Computed values

## L12-ordered CoPt$_{3}$
HSE12 results
density of states within about 0.4 eV of the Fermi energy: 0.477 states/eV per atom
spin polarization ratio near the Fermi energy: -5.46 %
maximum atom-resolved spin moment: 2.550 μ_B
measured: ordered moment = 1.64 μB (L1_2 ordered, for Co, bulk, chemically ordered, polarized neutron scattering)

## Sr$_{2}$Pd$_{3}$Ge (space group R$\bar{3}$m), neutral vacancy on the palladium sublattice (VPd), cell size N$_{atoms}$ = 24
DFT-PBEsol results
density of states within about 0.4 eV of the Fermi energy: 0.429 states/eV per atom

## Ti$_{3}$Nb$_{2}$Ge$_{3}$ (space group P6$_{3}$/mcm)
hybrid DFT (HSE06) results
density of states within about 0.4 eV of the Fermi energy: 0.508 states/eV per atom

## Nb$_{14}$PtSn (space group Cmmm)
HSEsol results
density of states within about 0.4 eV of the Fermi energy: 0.801 states/eV per atom

## ScCuGa (space group Pnma)
LAK results
density of states within about 0.4 eV of the Fermi energy: 0.471 states/eV per atom

## PtAg$_{7}$ (space group Fm$\bar{3}$m), neutral vacancy on the platinum sublattice (VPt), cell size N$_{atoms}$ = 32
DFT (r2SCAN) results
density of states within about 0.4 eV of the Fermi energy: 0.263 states/eV per atom

## Pt$_{2}$Si$_{3}$ (space group P6$_{3}$/mmc)
hybrid DFT (HSE06) results
density of states within about 0.4 eV of the Fermi energy: 0.226 states/eV per atom

## TaMn$_{4}$Rh (space group F$\bar{4}$3m), nickel dopant on a rhodium site (NiRh), 1 of 4 replaced
DFT (r2SCAN) results
remark: doubtful: the average over energy may be far from the value at the Fermi level itself, and can even change the other way
density of states within about 0.4 eV of the Fermi energy: 1.192 states/eV per atom

## Co$_{2}$AgCu$_{4}$ (space group R3m), iron dopant on a cobalt site (FeCo) (site 1 of 2), x_Fe = 25%
DFT (r2SCAN) results
density of states within about 0.4 eV of the Fermi energy: 0.497 states/eV per atom
spin polarization ratio near the Fermi energy: -45.10 %
total spin moment per cell: 8.647 μ_B
maximum atom-resolved spin moment: 2.985 μ_B

## Rb2NbCl6 (space group Fm-3m), neutral Nb interstitial, 36-atom cell
HSE12 results
remark: doubtful: the run may have ended in a false, metastable or unconverged electronic or spin state
density of states within about 0.4 eV of the Fermi energy: 0.200 states/eV per atom

## YRh$_{2}$GaSi (space group P4/nmm), neutral vacancy on the yttrium sublattice (VY), cell size N$_{atoms}$ = 30
DFT (r2SCAN) results
density of states within about 0.4 eV of the Fermi energy: 0.471 states/eV per atom

## YPd4Au3 (space group Pmma), Pt substituting for Au (site 2 of 3), 1 in 12
DFT-PBEsol results
density of states within about 0.4 eV of the Fermi energy: 0.403 states/eV per atom

## Sr$_{2}$Pt$_{3}$InGe$_{4}$ (space group P$\bar{4}$m2), neutral vacancy on the strontium sublattice (VSr), cell size N$_{atoms}$ = 30
r2SCAN+SOC results
density of states within about 0.4 eV of the Fermi energy: 0.420 states/eV per atom

## MoAl$_{12}$ (space group Im$\bar{3}$), cobalt dopant on an aluminum site (CoAl), x_Co = 4.17%
vdW-DF2 results
remark: doubtful: this method may have relaxed the cell to another structure than the given one
density of states within about 0.4 eV of the Fermi energy: 0.426 states/eV per atom

## Ca$_{3}$N (space group P6$_{3}$/mcm), carbon dopant on a nitrogen site (CN), 1 of 6 replaced
SG4 results
density of states within about 0.4 eV of the Fermi energy: 0.579 states/eV per atom

## AlB2-type YB$_{2}$, antimony dopant on an yttrium site (SbY), 1 of 18 replaced
DFT-PBEsol results
density of states within about 0.4 eV of the Fermi energy: 0.306 states/eV per atom